First-principles data

formula; space group; method; remark; ΔE_mix vs. Pm SnGe5SSe5 and Pm PbGe5SSe5 [meV/atom]
PbSnGe10S2Se10; No. 8; hybrid DFT (HSE06); doubtful: it includes the strain energy of another functional's geometry; 0.313